Task: estimate the r²SCAN result for HfZn2Ge2 in Cmcm.
Answer: mean interband ε2 from 800 to 2500 nm 44